Computed values

GGA-PBEsol predicts that AuCuSn2 (P-3m1) (-3% uniaxial strain along [1-100]) has an atomic volume of 20.2 Å³ per atom.
BLYP gives ordered Hf0.5Ti0.5O2 (P-4m2) an atomic volume of 11.2 Å³ per atom.
MACE-MPA-0 (machine-learned potential) predicts that Cs2NaLaCl6 (P4/mmm) (at 2 GPa) has an atomic volume of 32.2 Å³ per atom.
rigid-ion Morse (force field) gives GeTiO4 (F-43m) an atomic volume of 22.0 Å³ per atom.